[DD-r²SCAN] m-zirconium dioxide, Au_Zr, net spin 1 μB at charge -2 and 0 μB at charge -3, in a metastable form at charge -3 (remark: the host also self-traps holes; such barriers missed their lab check, and real ones can be far lower): hole capture barrier from Marcus theory (initial charge state -3) = 1.22 eV